1. Ta5Sn2C4 (space group P-3m1): DFT (r2SCAN) B0 83 GPa
2. CuGeO3 (space group C2/m): r2SCAN+U B0 65 GPa; vs experiment: CuGeO3 (Pmma): bulk modulus 40 GPa
3. ZrCu (space group P4/nmm): DFT (r2SCAN) B0 122 GPa; vs experiment: ZrCu (amorphous): bulk modulus 101.2 GPa (metallic glass)
4. YHf2Ir2 (space group I4/mmm): DFT (r2SCAN) B0 149 GPa